Simulation summary

Compound & Space group & Theory & Result \\
\hline
Cu₂Pt₅Pd₅ & C2/m & DFT (r2SCAN) & PDOS(EF) of palladium 4d orbitals per eV per atom of Pd 1.20; PDOS(EF) of platinum 5d orbitals per eV per atom of Pt 1.39; PDOS(EF) of copper 3d orbitals per eV per atom of Cu 0.31 \\
Ga₂Au₂MgLa & P3̄m1 & DFT (r2SCAN) & PDOS(EF) of lanthanum 5d orbitals per eV per atom of La 1.05; PDOS(EF) of lanthanum 4f orbitals per eV per atom of La 0.091; PDOS(EF) of gold 5d orbitals per eV per atom of Au 0.10; PDOS(EF) of gallium 4s orbitals per eV per atom of Ga 0.026; PDOS(EF) of gallium 4p orbitals per eV per atom of Ga 0.56 \\
TaTi₂Sc₃N₆ & C2/m & DFT (r2SCAN) & PDOS(EF) of scandium 3d orbitals per eV per atom of Sc 0.25; PDOS(EF) of titanium 3d orbitals per eV per atom of Ti 0.96; PDOS(EF) of tantalum 5d orbitals per eV per atom of Ta 0.65; PDOS(EF) of nitrogen 2p orbitals per eV per atom of N 0.093 \\
CaPd3O4 & Pm-3n & DFT (r2SCAN) & PDOS(EF) of calcium 3d orbitals per eV per atom of Ca 0.003; PDOS(EF) of palladium 4d orbitals per eV per atom of Pd 0.26; PDOS(EF) of oxygen 2p orbitals per eV per atom of O 0.048 \\
MgCoRhSi & F-43m & DFT (r2SCAN) & PDOS(EF) of cobalt 3d orbitals per eV per atom of Co 0.35; PDOS(EF) of rhodium 4d orbitals per eV per atom of Rh 0.29; PDOS(EF) of silicon 3p orbitals per eV per atom of Si 0.22 \\
Ca2Ru2Si2B & C2/m & DFT (r2SCAN) & PDOS(EF) of calcium 3d orbitals per eV per atom of Ca 0.23; PDOS(EF) of ruthenium 4d orbitals per eV per atom of Ru 0.46; PDOS(EF) of silicon 3p orbitals per eV per atom of Si 0.20; PDOS(EF) of boron 2p orbitals per eV per atom of B 0.13 \\
Mg4In5Ga & P-1 & DFT (r2SCAN) & PDOS(EF) of indium 5s orbitals per eV per atom of In 0.12; PDOS(EF) of indium 5p orbitals per eV per atom of In 0.36; PDOS(EF) of gallium 4s orbitals per eV per atom of Ga 0.12; PDOS(EF) of gallium 4p orbitals per eV per atom of Ga 0.38 \\
Zr₅Si₄ & P4₁2₁2 & DFT (r2SCAN) & PDOS(EF) of zirconium 4d orbitals per eV per atom of Zr 0.78; PDOS(EF) of silicon 3p orbitals per eV per atom of Si 0.11 \\
CuAcSb₂ & P4/nmm & r2SCAN+rVV10 & PDOS(EF) of actinium 6d orbitals per eV per atom of Ac 0.21; PDOS(EF) of actinium 5f orbitals per eV per atom of Ac 0.085; PDOS(EF) of copper 3d orbitals per eV per atom of Cu 0.11; PDOS(EF) of antimony 5s orbitals per eV per atom of Sb 0.023; PDOS(EF) of antimony 5p orbitals per eV per atom of Sb 0.32 \\
FeCoRb₂Se₄ & Fddd & r2SCAN+rVV10 & PDOS(EF) of cobalt 3d orbitals per eV per atom of Co 2.01; PDOS(EF) of iron 3d orbitals per eV per atom of Fe 0.12; PDOS(EF) of selenium 4p orbitals per eV per atom of Se 0.40 \\
Sr₂C₂I & P1̄ & r2SCAN+rVV10 & PDOS(EF) of strontium 4d orbitals per eV per atom of Sr 0.36; PDOS(EF) of carbon 2p orbitals per eV per atom of C 0.20; PDOS(EF) of iodine 5p orbitals per eV per atom of I 0.023 \\
Cu₅Ge₄ & C2 & DFT (r2SCAN) & PDOS(EF) of copper 3d orbitals per eV per atom of Cu 0.12; PDOS(EF) of germanium 4s orbitals per eV per atom of Ge 0.092; PDOS(EF) of germanium 4p orbitals per eV per atom of Ge 0.42 \\
Ga₂ZnZr₂ & Fdd2 & DFT (r2SCAN) & PDOS(EF) of zirconium 4d orbitals per eV per atom of Zr 1.18; PDOS(EF) of zinc 3d orbitals per eV per atom of Zn 0.029; PDOS(EF) of gallium 4s orbitals per eV per atom of Ga 0.020; PDOS(EF) of gallium 4p orbitals per eV per atom of Ga 0.23 \\
Fe₅Mn₅Si₆ & Amm2 & DFT (r2SCAN) & PDOS(EF) of manganese 3d orbitals per eV per atom of Mn 0.59; PDOS(EF) of iron 3d orbitals per eV per atom of Fe 0.83; PDOS(EF) of silicon 3p orbitals per eV per atom of Si 0.16 \\
Al₄Cu₁₅Ge & P4/mmm & DFT (r2SCAN) & PDOS(EF) of copper 3d orbitals per eV per atom of Cu 0.084; PDOS(EF) of aluminum 3p orbitals per eV per atom of Al 0.48; PDOS(EF) of germanium 4s orbitals per eV per atom of Ge 0.062; PDOS(EF) of germanium 4p orbitals per eV per atom of Ge 0.47 \\
CuIr₅Mg₂B₂ & P4/mbm & DFT (r2SCAN) & PDOS(EF) of iridium 5d orbitals per eV per atom of Ir 0.50; PDOS(EF) of copper 3d orbitals per eV per atom of Cu 0.35; PDOS(EF) of boron 2p orbitals per eV per atom of B 0.15 \\
RhYSi & P2₁/c & DFT (r2SCAN) & PDOS(EF) of yttrium 4d orbitals per eV per atom of Y 0.46; PDOS(EF) of rhodium 4d orbitals per eV per atom of Rh 0.29; PDOS(EF) of silicon 3p orbitals per eV per atom of Si 0.24 \\
PdAu6Zn8 & R-3 & DFT (r2SCAN) & PDOS(EF) of palladium 4d orbitals per eV per atom of Pd 0.30; PDOS(EF) of gold 5d orbitals per eV per atom of Au 0.059; PDOS(EF) of zinc 3d orbitals per eV per atom of Zn 0.006 \\
Co₂Ge₃ & C2/c & DFT (r2SCAN) & PDOS(EF) of cobalt 3d orbitals per eV per atom of Co 0.56; PDOS(EF) of germanium 4s orbitals per eV per atom of Ge 0.027; PDOS(EF) of germanium 4p orbitals per eV per atom of Ge 0.16 \\
BaVSeS2 & Amm2 & DFT (r2SCAN) & PDOS(EF) of barium 5d orbitals per eV per atom of Ba 0.052; PDOS(EF) of vanadium 3d orbitals per eV per atom of V 1.11; PDOS(EF) of selenium 4p orbitals per eV per atom of Se 0.38; PDOS(EF) of sulfur 3p orbitals per eV per atom of S 0.25 \\
In₂Ti₆C & Fm3̄m & DFT (r2SCAN) & PDOS(EF) of titanium 3d orbitals per eV per atom of Ti 1.15; PDOS(EF) of indium 5s orbitals per eV per atom of In 0.001; PDOS(EF) of indium 5p orbitals per eV per atom of In 0.039; PDOS(EF) of carbon 2p orbitals per eV per atom of C 0.017 \\
TiN & P63/mmc & DFT (r2SCAN) & PDOS(EF) of titanium 3d orbitals per eV per atom of Ti 0.86; PDOS(EF) of nitrogen 2p orbitals per eV per atom of N 0.065 \\
AlAg₂ & Pnma & DFT (r2SCAN) & PDOS(EF) of silver 4d orbitals per eV per atom of Ag 0.047; PDOS(EF) of aluminum 3p orbitals per eV per atom of Al 0.40 \\
LaSr₂Se₃ & P3̄m1 & r2SCAN+rVV10 & PDOS(EF) of strontium 4d orbitals per eV per atom of Sr 0.18; PDOS(EF) of lanthanum 5d orbitals per eV per atom of La 1.01; PDOS(EF) of lanthanum 4f orbitals per eV per atom of La 0.17; PDOS(EF) of selenium 4p orbitals per eV per atom of Se 0.042 \\